Calculated properties

formula, space group, system, functional, remark, ΔEf [eV]
CaF2, "I4/mmm, tetragonal", "neutral Ca monovacancy (V(Ca)), 24-atom supercell at +1% equibiaxial strain parallel to (001), Ca-rich growth conditions", WC, doubtful: it includes the strain energy of another functional's geometry, 13.69